amorphous InGaZnO4 of low density (5.24 g/cm³), Ga atom (bonded to 4 O at 1.79 to 1.86 Å), defect-free, quenched sample 6 by LAK on r2SCAN geometries (remark: such values missed their lab check; a learned potential made the glass) -> quadrupole coupling C_Q of ⁷¹Ga 13.6 MHz